Simulation summary

In-Ga-O in the amorphous phase (In:Ga at. ratio 1:1), O atom (bonded to 3 Ga; 2.76 Å from the defect) at interstitial H (charge -1; as H on metal; nearest metals In at 1.8 Å, In at 2.1 Å, Ga at 2.7 Å, In at 3.2 Å and Ga at 3.4 Å) by r2SCAN (remark: such values missed their lab check; a learned potential made the glass; usually not the lowest form at this charge; includes a lasting rearrangement of the glass) => ¹⁷O quadrupole coupling constant (C_Q) 6.00 MHz, asymmetry parameter η of the electric field gradient tensor 0.38
first transition state in the aqueous cleavage of the Si-Si bond of SiH(OSiH3)(SiH3)-SiH3 (a cluster model of silicon's native oxide) by water (helped by H3PO4), 3 further explicit waters, etchant at 1 mol/L, associative path; at this point: Si-O forms and H transfer by B3LYP-D4/C-PCM => Si(central)–Si(leaving) bond length 2.425 angstrom, magnitude of the imaginary frequency ν‡ 88 cm^-1, incipient Si–O bond length 1.862 angstrom, attack angle relative to the bond to the leaving group 89 °
zircon-type ZrSiO4, La–H defect pair (La_Zr–H_i), charge +2, spin 1, about C1 symmetry, nucleus: La with 8 O at 2.32 to 2.48 Å and 1 H at 2.67 Å, part of the defect, 4.73 Å from the atom with the most spin by r²SCAN on HSE06 geometries (remark: the defect's images may have set the spin's place) => Voronoi spin population of the atom 0.015 electrons
reaction Cu(dmap)2* → Cu(CH3N(CH3)CH2C(CH3)O)(dmap)* + H* on Al/Cu-terminated θ-CuAl2(101), dmap: 1-dimethylamino-2-propoxide by harmonic transition-state theory on optB88-vdW//rev-vdW-DF2 (remark: the same calculation in rev-vdW-DF2 missed its lab check on barriers; the barrier may be far too high, as the path may not begin at the reactant's lowest pose; it probably has a faster way to split) => log10 of the reactive sticking coefficient at 300 °C 0.0
β-Si3N4(0001) with NH2 at 6.0 × 10¹⁴ cm⁻² and NH at 6.0 × 10¹⁴ cm⁻², reaction N-Si(SiCl3)(NH2)2* + NH3 → N-Si(NH2)3* + SiHCl3 (co-reactant's ligand exchange; following N-H* + Si2Cl6 → N-Si(SiCl3)Cl2* + HCl and then N-Si(SiCl3)Cl2* + NH3 → N-Si(SiCl3)Cl(NH2)* + HCl and then N-Si(SiCl3)Cl(NH2)* + NH3 → N-Si(SiCl3)(NH2)2* + HCl; the grafted Si is bonded to one NH of the surface; SiCl3 = trichlorosilyl), cell area 1.50 nm² by r²SCAN+rVV10 => vacuum-referenced highest occupied level of the unreacted slab -4.96 eV, slab LUMO energy relative to vacuum before the reaction step -1.11 eV, highest occupied orbital energy E_HOMO of the reacted slab (vacuum level at zero, any gaseous product desorbed) -4.38 eV, vacuum-referenced LUMO level of the slab after the step and desorption of any gaseous product -0.70 eV
In-Ga-O in the amorphous phase (In:Ga at. ratio 1:5), O atom (bonded to 1 In and 2 Ga at 1.83 to 2.18 Å) (the lower in coupling of 2 such), pristine, quenched model 6 by LAK on r²SCAN geometries (remark: such values missed their lab check; a learned potential made the glass) => ¹⁷O quadrupole coupling constant (C_Q) 4.75 MHz
amorphous In-Ga-Zn oxide (In:Ga:Zn = 3:2:1), O atom (bonded to 1 In, 1 Ga and 2 Zn at 1.83 to 2.29 Å), defect-free, quenched sample 3 by LAK on r²SCAN geometries (remark: such values missed their lab check; a learned potential made the glass) => ¹⁷O quadrupole coupling constant (C_Q) -2.58 MHz
anatase-phase TiO2 (space group I41/amd) with 3.12% of the O atoms replaced by Cl (1.8×10²¹ cm⁻³), periodic neutral doping, host r2SCAN lattice, single mirror plane at the site, without spin-orbit coupling by r2SCAN (remark: not checked against measurements; the Fermi level is uncertain) => EF − EC 0.423 eV
CO adsorbed on Ir(211) precovered with 9.1 CO per nm², 1.09 nm² cell by optB88-vdW//rev-vdW-DF2 (remark: the same calculation in rev-vdW-DF2 missed its lab check on clean surfaces) => surface binding energy of the adsorbate, Eb (negative if bound) -1.59 eV, adsorption energy difference from the bare surface (positive if weaker) 0.80 eV
the reaction CH3CC* → CH2CC* + H* on Hf/N-terminated HfN(100) by optB88-vdW//rev-vdW-DF2 (remark: the same calculation in rev-vdW-DF2 missed its lab check) => barrier height from the adsorbed reactant to the transition state 1.06 eV
BPSG with an atomic ratio B:P:Si = 3:2:14 (modeled as Si28B6P4O75), reaction P-O + H2S → P-SH + H-O of one molecule with one P-O bond, local environment of one typical 1.59 Å bond: 4 O around the attacked P, 1 P and 1 Si around the departing O, with a 129° bond angle at the latter by PBE0-D3(BJ) on r²SCAN+rVV10 geometries (remark: not checked against measurements; the glass is a bond-switching model) => relative energy ΔE of the reactant complex (free gas + empty glass = 0) 0.38 eV
free h-BN monolayer in vacuum, one impact of a neutral 15 eV Ar atom, incident along the normal, aimed at a point 0.1 Å from the middle of the widest gap between the top atoms, on a line that passes 1.35 Å from N at the top and 1.38 Å from B at the top, slab at 0 K, at the moment of the greatest force on the projectile by r²SCAN molecular dynamics (remark: one trajectory, not a mean) => F_net on the projectile 18.7 eV/Å, d(projectile–nearest B) 2.02 angstrom, depth of the incident particle beneath the highest host atom (negative when above) -1.32 angstrom, E_kin of the projectile 3.98 eV
short-circuited IrO2(100)/Pca2_1-Hf0.5Zr0.5O2(001)/IrO2(100) heterostructure with each electrode terminated by its O plane, 6 cation planes thick, ordered alloy, rutile IrO2 strained to fit the film, abrupt single-domain model, polarization counted from cubic fluorite, polarity named as it started, at the interface that the polarization points away from by r²SCAN+rVV10 (remark: not checked against measurements; the film distorted out of its phase; the film reconstructed here) => areal density of contacts between oxygen in the film and iridium in the electrode 7.6 per nm², shortest contact distance between film O and electrode Ir atoms 1.89 angstrom, average O(film)–Ir(electrode) contact distance 1.97 angstrom, areal density of contacts between hafnium in the film and oxygen in the electrode 6.3 per nm², shortest contact distance between film Hf and electrode O atoms 2.12 angstrom, average Hf(film)–O(electrode) contact distance 2.32 angstrom
hydroxylated (-111)-oriented monoclinic HfO2 surface with 2.3 × 10¹⁴ terminal and 2.3 × 10¹⁴ bridging OH per cm², band of the antisymmetric C-H stretch of CH3 bonded to C (2 modes per cell) at the reacting site after the step O-H* + Si(nPr)Cl3 → O-Si(nPr)Cl2* + HCl, 1.3 nm² surface cell by rev-vdW-DF2 (remark: not checked against measurements; the product may have lower forms) => IIR per cell (E ⊥ surface) 1.2 km/mol
I dissociation step SiI2N(C(CH3)(NCH(CH3)2))(CH(CH3)2)(ad) → SiIN(C(CH3)(NCH(CH3)2))(CH(CH3)2)(ad) + I(ad) on the Co/Si-terminated CoSi(100) slab by harmonic transition-state theory on rev-vdW-DF2 (remark: this method missed its lab check on barriers; close to its periodic image, so may depend on the cell's size) => log10 of the forward rate constant in s⁻¹ at 200 °C 10.8, log10 of the forward rate constant in s⁻¹ at 300 °C 11.1, log10 of the forward rate constant in s⁻¹ at 400 °C 11.4, log10 of the backward rate constant in site⁻¹ s⁻¹ at 300 °C and unit coverages 5.1
hydroxylated (111) surface of bixbyite-type In2O3 with a bridging OH coverage of 3.4 nm⁻², surface In atom (bonded to 5 O; 1.5 Å below the adsorbate-free surface's top heavy atom) beside reacted Hf(NEtMe)4 (turned into C12H33HfN4 (with H from the slab, on O)), θ = 0.56 nm⁻² by r²SCAN on r²SCAN+rVV10 geometries (remark: other products may be lower; less sure, as electrons probably drifted into a level that the hole pulls down) => Bader charge of In with the core hole (hole charge included) 2.25 e
gaseous Sb(SiH3), name: (silyl)antimony by binary-encounter-Bethe (BEB) theory on G0W0 levels//ωB97X-D3(BJ) (remark: not checked against measurements) => electron-impact total ionization cross section (TICS) at 10 eV 0.508 Å², electron-impact total ionization cross section (TICS) at 12 eV 1.60 Å², electron-impact total ionization cross section (TICS) at 15 eV 3.42 Å², electron-impact total ionization cross section (TICS) at 20 eV 6.08 Å², electron-impact total ionization cross section (TICS) at 30 eV 9.04 Å², electron-impact total ionization cross section (TICS) at 50 eV 10.3 Å²
diamond cubic Si in Fd-3m, Se on Si's site next to Te on Si's site, net spin 0 μB at charge +2 and 1 μB at charge +1 by HISS (remark: this method missed its lab check) => charge-state transition level (+2/+1) referenced to the VBM 1.04 eV, charge-state transition level (+2/+1) under the CBM 0.38 eV
4H-carborundum, P–C defect pair (P_C–C_i), C site with quasi-cubic stacking, spin magnetic moments of 1 μB in the +2 charge state and 0 μB in the +1 charge state, with the +1 state in a metastable atomic configuration by HSE06 (remark: the pair isn't bound at some charges; such energies were too low in their lab check) => vertical luminescence energy for conduction-band electron capture, initial defect charge +2 1.50 eV, vertical electron photoionization energy of the defect in charge state +1 2.57 eV, Eem^vert (h⁺ capture, initial q = +1) 0.57 eV, vertical photoionisation energy for hole release from charge state +2 1.64 eV
amorphous In-Zn oxide (In:Zn = 2:1), O atom (bonded to 3 In and 1 Zn; 2.99 Å from the defect) at an O vacancy holding one H (charge -1; as H on metal; the missing O was bonded to 3 In; nearest metals In at 1.8 Å, In at 2.0 Å, In at 3.0 Å, In at 3.5 Å and Zn at 3.5 Å) by r2SCAN (remark: not checked against measurements; a learned potential made the glass; it may ionize in a larger cell; metals trap two of the electrons, and in HSE06 such forms are almost never as stable as charge +1; includes a lasting rearrangement of the glass; without the cell's charged background, about 0.2 eV higher per unit of positive charge; with the core hole its sign may differ) => initial-state chemical shift of the O 1s binding energy from its mean in the defect-free film 0.23 eV, initial-state oxygen 1s core-electron binding energy minus that of the same atom without the defect 0.04 eV
Ga-Zn-O in the amorphous phase (Ga:Zn at. ratio 1:2), O atom (bonded to 3 Ga; 2.96 Å from the defect) at an O vacancy with one H 3.8 Å away (charge -1; as H on metal; the missing O was bonded to 2 Ga and 1 Zn; the metals nearest to the vacant site are Zn at 1.7 Å, Ga at 1.8 Å, Zn at 2.1 Å, Zn at 2.4 Å and Zn at 2.8 Å) by r2SCAN (remark: not checked against measurements; a learned potential made the glass; metals trap two of the electrons, and in HSE06 such forms are almost never as stable as charge +1; without the cell's charged background, about 0.2 eV higher per unit of positive charge; with the core hole its sign may differ) => initial-state chemical shift of the O 1s binding energy from its mean in the defect-free film 0.17 eV, initial-state oxygen 1s core-electron binding energy minus that of the same atom without the defect 0.20 eV
diamond (carbon), substitutional Mg atom, neutral defect with 2 unpaired electrons by HSE06 (remark: rough, as its spin state depends on the k-points) => shortest Mg–C interatomic distance 1.82 angstrom, interatomic distance r between Mg and its 2nd–4th closest C atoms 1.85 angstrom
monoclinic zirconium(IV) oxide in P21/c, La–Ti defect pair (La_Zr–Ti_Zr), charge -2, spin 1/2, about C1 symmetry, nucleus: O with 1 Ti at 1.92 Å, 1 Zr at 2.05 Å and 1 La at 2.27 Å, 1.92 Å from the atom with the most spin by r²SCAN on HSE06 geometries => electric quadrupole interaction constant eQV_zz/h of O-17 2.17 MHz, Voronoi spin population of the atom 0.008 electrons
MoSSe/MoSSe bilayer in AbA AbA stacking whose lower layer has its Se side up and upper layer its Se side down, sequence S-Mo-Se then Se-Mo-S from the bottom, out-of-plane pressure of 2 GPa, stacking labeled bottom to top, anions in uppercase by HSE06-D3(BJ) on r²SCAN+rVV10 geometries (remark: not checked against measurements; sensitive to the layer spacing, which this method didn't relax) => generalised stacking-fault enthalpy measured from the AbA BcB registry 191.26 meV per unit cell